DFT results

[SG4] Hf2Sn3Se10 (space group C2/m) (remark: doubtful: it includes the strain energy of another functional's geometry): enthalpy of formation = -0.68 eV per atom
[r2SCAN] HgCu2SiSSe3 (space group Cm): enthalpy of formation = -0.39 eV per atom
[r2SCAN] Au10IrAg (space group P-1): enthalpy of formation = 0.09 eV per atom
[HSE06] Rb2Te5 (space group C2/m): enthalpy of formation = -0.60 eV per atom
[LDA] ScLaP2 (space group R-3m) (remark: doubtful: it includes the strain energy of another functional's geometry): enthalpy of formation = -1.53 eV per atom
[PET-OMat-S (machine-learned potential)] fluorite-type In2Au: enthalpy of formation = -0.26 eV per atom [lab value: formation enthalpy = -18 kcal/mol (298.15 K)]
[mBEEF] MgIn2S2Te2 (space group C2) (remark: doubtful: it includes the strain energy of another functional's geometry): enthalpy of formation = -0.75 eV per atom
[r2SCAN] Ni6PdPt5 (space group Immm): enthalpy of formation = -0.11 eV per atom
[r2SCAN] CdHgZn6Se8 (space group P-42m): enthalpy of formation = -0.75 eV per atom
[MACE-MPA-0+D3(BJ) (machine-learned potential)] Ga3AlZn2Se8 (space group R-3m): enthalpy of formation = -0.62 eV per atom
[r2SCAN+rVV10] Mo4S2TeSe5 (space group Pm): enthalpy of formation = -0.76 eV per atom
[BLYP] ZrIrPtZn (space group I-4m2) (remark: doubtful: it includes the strain energy of another functional's geometry): enthalpy of formation = -0.84 eV per atom
[r2SCAN] In4Au3CuZr4 (space group P-43m): enthalpy of formation = -0.54 eV per atom
[rVV10] Mo2Sn2S5Se3 (space group Cm): enthalpy of formation = -0.43 eV per atom
[PET-OMAD-S+D3(BJ) (machine-learned potential)] Be2LiNaAs2 (space group P-3m1): enthalpy of formation = -0.40 eV per atom
[r2SCAN] Rb4OBr2 (space group I4/mmm): enthalpy of formation = -1.67 eV per atom
[vdW-DF-cx] GaPdMg (space group P-62m) (remark: doubtful: it includes the strain energy of another functional's geometry): enthalpy of formation = -0.56 eV per atom
[r2SCAN] Ba6ZrO8 (space group Fm-3m) (remark: doubtful: two programs disagree under PBEsol): enthalpy of formation = -3.04 eV per atom
[r2SCAN] pyrite-type ZnO2: enthalpy of formation = -0.93 eV per atom [lab value: formation enthalpy = -300 kJ/mol]
[MACE-MPA-0 (machine-learned potential)] MoNb2Zr (space group P4/mmm): enthalpy of formation = -0.01 eV per atom
[SG4] Sn2Nb (space group Fddd): enthalpy of formation = -0.28 eV per atom
[PET-OMat-S (machine-learned potential)] Co12MoTaTi2 (space group Fmm2): enthalpy of formation = -0.17 eV per atom
[PBEsol] Na4OBr2 (space group I4/mmm): enthalpy of formation = -1.51 eV per atom
[HSE06] BaY2O2 (space group I4/mmm) (remark: doubtful: it includes the strain energy of another functional's geometry): enthalpy of formation = -2.43 eV per atom
[PBEsol+D3(BJ)] Ga2InAs2Sb (space group Imm2) (remark: doubtful: it includes the strain energy of another functional's geometry): enthalpy of formation = -0.12 eV per atom
[N12] AlTa2HfC4 (space group P1): enthalpy of formation = -0.47 eV per atom
[r2SCAN] Cr2Sc2CSi2 (space group C2/m) (remark: doubtful: it includes the strain energy of another functional's geometry): enthalpy of formation = -0.56 eV per atom
[PBEsol] CoPS (space group Pca21): enthalpy of formation = -0.73 eV per atom
[PBEsol] Ga2GeBi (space group I-42d): enthalpy of formation = 0.10 eV per atom
[HSE06] Pt3Al3NbTi (space group Pmm2): enthalpy of formation = -0.76 eV per atom
[r2SCAN+SOC] Y3As2Bi (space group P-3m1) (remark: doubtful: it includes the strain energy of another functional's geometry): enthalpy of formation = -1.58 eV per atom
[SOGGA] BiScSrBaO6 (space group R3): enthalpy of formation = -2.50 eV per atom